Calculated properties

When BBa12Ca7Mo8O48Sr4 [P1] is calculated with HSE (remark: the magnetic order is undecided), the net magnetic moment μ is 0.01 μ_B/atom. We ran r²SCAN on TlZr3Te2 [P4/mmm] and found that its net magnetic moment μ is 0.00 μ_B/atom.